{"compound": "W4SSe6Te", "space_group": "Cm", "system": "-2.25% biaxial strain in the (100) plane, other dimensions held", "method": "optB88-vdW", "directionally averaged hole effective mass (harmonic mean) [m_e]": 1.050}
{"compound": "21R-SiC", "space_group": "R3m", "system": "+4.5% uniaxial strain along [0001]", "method": "DFT (PBEsol)", "directionally averaged hole effective mass (harmonic mean) [m_e]": 0.674, "E(ε) − E(0) [meV/atom]": 32.73, "axial stress under uniaxial loading (tensile positive) [GPa]": 21.93, "experiment": "unstrained SiC (4H, P63mc): hole mass = 1 m_e (density-of-states)"}
{"compound": "HfZrSn2S8", "space_group": "C2/m", "system": "-0.5% uniaxial strain along [010]", "method": "DFT (PBE)", "directionally averaged hole effective mass (harmonic mean) [m_e]": 0.724, "E(ε) − E(0) [meV/atom]": 0.139, "axial stress under uniaxial loading (tensile positive) [GPa]": -0.315}
{"compound": "SnGe3Si2N8", "space_group": "Pm", "method": "r2SCAN meta-GGA", "remark": "doubtful", "directionally averaged hole effective mass (harmonic mean) [m_e]": 2.488}
{"compound": "SnZnS2", "space_group": "Cm", "method": "r²SCAN+rVV10", "directionally averaged hole effective mass (harmonic mean) [m_e]": 0.342}
{"compound": "HfTi3O8", "space_group": "Cmmm", "system": "+2% uniaxial strain along [100], other dimensions held", "method": "DFT (PBE)", "directionally averaged hole effective mass (harmonic mean) [m_e]": 3.354, "E(ε) − E(0) [meV/atom]": 5.241, "axial stress under uniaxial loading (tensile positive) [GPa]": 7.728}
{"compound": "Ge4STe3", "space_group": "Pm", "method": "r2SCAN meta-GGA", "directionally averaged hole effective mass (harmonic mean) [m_e]": 0.093}
{"compound": "CsFeS2", "space_group": "Immm", "system": "+0.5% uniaxial strain along [010]", "method": "DFT (PBE)", "remark": "doubtful: it relaxed to a cell whose proportions differ from the given one's by over 8%", "directionally averaged hole effective mass (harmonic mean) [m_e]": 1.858, "maximum local spin moment [μ_B]": 2.689, "E(ε) − E(0) [meV/atom]": 0.070, "axial stress under uniaxial loading (tensile positive) [GPa]": 0.150}
{"compound": "MgIn2TiS6", "space_group": "R3", "method": "DFT (PBEsol)", "directionally averaged hole effective mass (harmonic mean) [m_e]": 2.216}
{"compound": "θ-Al2O3", "system": "-0.8% biaxial strain in the (001) plane", "method": "DFT (PBEsol)", "directionally averaged hole effective mass (harmonic mean) [m_e]": 4.172, "E(ε) − E(0) [meV/atom]": 1.478, "direction-averaged in-plane stress σ_ip (positive for tension) [GPa]": -3.022}
{"compound": "B2NP", "space_group": "Pmm2", "system": "at 1.5 GPa", "method": "DFT-LDA", "remark": "doubtful", "directionally averaged hole effective mass (harmonic mean) [m_e]": 0.472}
{"compound": "Mg3Ag2Se4", "space_group": "P-43m", "method": "DFT (PBEsol)", "directionally averaged hole effective mass (harmonic mean) [m_e]": 0.207, "polycrystalline shear modulus in the Voigt-Reuss-Hill approximation [GPa]": 12.21, "isotropic Young's modulus in the Voigt–Reuss–Hill (VRH) scheme [GPa]": 33.90, "elastic constant C11 [GPa]": 64.37, "elastic constant C12 [GPa]": 43.57}
{"compound": "Ge5Si11", "space_group": "Pm", "system": "+0.5% biaxial strain in the (001) plane", "method": "DFT (PBE)", "directionally averaged hole effective mass (harmonic mean) [m_e]": 0.157, "E(ε) − E(0) [meV/atom]": 0.669, "direction-averaged in-plane stress σ_ip (positive for tension) [GPa]": 0.974}
{"compound": "GeSi9", "space_group": "R3m", "method": "DFT (PBE)", "directionally averaged hole effective mass (harmonic mean) [m_e]": 0.208}
{"compound": "Sn4SSe2Te", "space_group": "Pm", "method": "r²SCAN+rVV10", "directionally averaged hole effective mass (harmonic mean) [m_e]": 0.565}
{"compound": "Li2GeTeO6", "space_group": "R3", "system": "-1% biaxial strain in the (0001) plane", "method": "PBE+D3(BJ)", "directionally averaged hole effective mass (harmonic mean) [m_e]": 1.941}